r²SCAN+U predicts that monoclinic VInF4 in C2/c has an ω_max of 619 cm-1, a maximum ω_LO(Γ) of 610 cm-1, an average phonon frequency of 246 cm-1, an equivalent Debye temperature for the first phonon frequency moment of 473 K, a largest gap in the vibrational density of states (VDOS) of 12 cm-1 and a zero-point vibrational energy (ZPVE) of 45.8 meV atom⁻¹.
DFT (r2SCAN) gives monoclinic lithium azide in C2/m an ω_max of 2302 cm-1, a maximum ω_LO(Γ) of 2301 cm-1, an average phonon frequency of 554 cm-1, an equivalent Debye temperature for the first phonon frequency moment of 1062 K, a largest gap in the vibrational density of states (VDOS) of 722 cm-1 and a zero-point vibrational energy (ZPVE) of 103.0 meV atom⁻¹.
DFT (r2SCAN) predicts that tetragonal aluminum monoxycarbide in P-4m2 has an ω_max of 956 cm-1, a maximum ω_LO(Γ) of 956 cm-1, an average phonon frequency of 475 cm-1, an equivalent Debye temperature for the first phonon frequency moment of 911 K, a largest gap in the vibrational density of states (VDOS) of 13 cm-1 and a zero-point vibrational energy (ZPVE) of 88.3 meV atom⁻¹.
DFT (r2SCAN) predicts that periclase (magnesium oxide) has an ω_max of 719 cm-1, a maximum ω_LO(Γ) of 719 cm-1, an average phonon frequency of 402 cm-1, an equivalent Debye temperature for the first phonon frequency moment of 771 K, a largest gap in the vibrational density of states (VDOS) of 0 cm-1 and a zero-point vibrational energy (ZPVE) of 74.8 meV atom⁻¹. Experiment gives MgO (Fm-3m) a zone-centre LO phonon of 720 cm⁻¹ (B1 (NaCl), periclase, approximate value, IR reflectance) and a Debye temperature of 942 K (298 K, from elastic constants, sound velocities).